DFT results

compound; space group; case; method; remark; surface energy [J m-2]
MgAl2SiN4; Pmn2_1, orthorhombic; (210) facet; r2SCAN; -; 2.3
Heusler Co2ZrSn; Fm-3m; (111) surface; r2SCAN; -; 2.2
palladium diphosphide; C2/c, monoclinic; (100) facet; r2SCAN; -; 1.1
AgBi5S8; C2/m, monoclinic; (10-1) facet; r2SCAN; -; 0.3
Rb6Au2Se; Immm; (011) surface; r2SCAN+rVV10; -; 0.2
AgMg2AlSe4; I-42m; (102) surface; r2SCAN; -; 0.5
WC-type zirconium monotelluride; -; (10-11) facet; r2SCAN; -; 1.1
RbNaS; P4/nmm, tetragonal; (001) facet; r2SCAN; -; 0.2
In2AlN3; Cmc2_1, orthorhombic; (100) facet; r2SCAN; -; 1.7
elpasolite Cs2NaYF6; Fm-3m; (100) surface; r2SCAN+rVV10; -; 0.5
lanthanum bismuthide; Fm-3m, cubic; (100) facet; r2SCAN; -; 0.5
Mo3Mn3B8; Pmm2, orthorhombic; (111) facet; r2SCAN; -; 2.1
LiSc4O5; I4/m; (001) surface; r2SCAN; -; 1.2
copper(II) hexafluoroantimonate; P-1, triclinic; (101) facet; r2SCAN+rVV10; -; 0.2
A15 Ti3Ir; -; (110) facet; r2SCAN; -; 2.2
Co2Sc2O3S2; Imm2, orthorhombic; (031) facet; r2SCAN; perhaps lowered by a distortion; 0.7
Ca3LaSb3; P2_13, cubic; (100) facet; r2SCAN+rVV10; -; 0.9
chalcopyrite MgSiP2; I-42d; (116) surface; r2SCAN; -; 1.1
Bi3SbO7; P-1, triclinic; (110) facet; r2SCAN+rVV10; -; 0.6
D022 TiAl3; I4/mmm; (112) surface; r2SCAN; -; 1.6
CuMgInTe3; Cm, monoclinic; (112) facet; r2SCAN+rVV10; -; 0.5
BeGeN2; Pna2_1, orthorhombic; (010) facet; r2SCAN; -; 2.1
antiperovskite Sr3BiN; -; (110) facet; r2SCAN; may be polar; 1.3
AgGa2Te3I; Cm, monoclinic; (010) facet; r2SCAN; -; 0.3
perovskite CaNbO3; -; (121) facet; PBEsol; -; 1.4
RbNa2P; Pmmn, orthorhombic; (101) facet; r2SCAN+rVV10; -; 0.4
ordered ZnSiAs0.5P1.5; C2, monoclinic; (001) facet; r2SCAN+rVV10; -; 1.1
Pr3Rh2Sn2; Pbcm; (210) surface; r2SCAN; perhaps lowered by a distortion; 1.1
Ba3Lu2O6; I4/mmm, tetragonal; (102) facet; r2SCAN; -; 0.8
β-silver metavanadate; Cm, monoclinic; (010) facet; r2SCAN; -; 0.7
POClF2; Pnma, orthorhombic; (201) facet; r2SCAN+rVV10; -; 0.1
Ti3Pd2; P4/mmm, tetragonal; (105) facet; r2SCAN; -; 1.8